Compound & Space group & Case & Functional & Result \\
\hline
AlN & - & Ca_Al-Ge_Al complex & r²SCAN & minimum computed energy of the pair at 4.37 Å relative to the pair at its shortest separation (total charge 0) 0.19 eV \\
cubic Mg2Si & Fm-3m, #225 & (111)-oriented surface, outermost layer Mg, subsurface Si & r²SCAN & surface energy γ 0.67 J m⁻² \\
ScSiSe3 & R-3 & - & r2SCAN+rVV10 & volume 24.3 Å³/atom \\
GaRuO4 & P21/c & (10-1) surface, ending in 2 O over GaRu & r²SCAN & atom-projected moment m of the Ru atoms closest to the surface 1.23 μ_B \\